Calculated properties

Measurements on unstrained AgCl (Fm-3m) find a smallest direct gap of 5.15 eV (single crystal, direct transition at zone centre). Within LDA, rock-salt silver chloride (+1.5% [110] uniaxial strain) is found to have a calculated minimum direct band gap of 2.903 eV. Within HSE06@PBE, Ga8Se5S3 in Cm, no. 8 is found to have a calculated minimum direct band gap of 2.035 eV. CsKO in F-43m, no. 216 was studied in PBE0, where its calculated minimum direct band gap equals 4.533 eV. A two-dimensional (2D) nanosheet of TiPtS2Te2 (at the lattice parameters of ZrPtS2Te2) was studied in r²SCAN, where its calculated minimum direct band gap equals 0.653 eV. Within HSE06@PBE, Ga4TeSe2S in P3m1 is found to have a calculated minimum direct band gap of 0.937 eV. Within vdW-DF-C09, Y2ScGaAlN5 in Cm, no. 8 (+1.5% [100] uniaxial strain) is found to have a calculated minimum direct band gap of 1.289 eV. Within rev-vdW-DF2, a two-dimensional (2D) nanosheet of WSeTe (uniaxial strain εxx = +2.25%, x ∥ shortest lattice vector) is found to have a calculated minimum direct band gap of 1.269 eV. Within SCAN, a two-dimensional (2D) nanosheet of bismuth tellurochloride (uniaxial strain εxx = +0.8%, x ∥ shortest lattice vector) is found to have a calculated minimum direct band gap of 2.052 eV.